DFT results

With r2SCAN+rVV10, against HSE06's band edges, we obtain for a Ru atom occupying a Mg lattice site in zinc blende MgSe a defect's donor level, below the conduction-band bottom of 2.29 eV, a defect's acceptor level, above the valence-band top of 2.81 eV and a defect's deepest level, from the nearer band edge of 1.38 eV.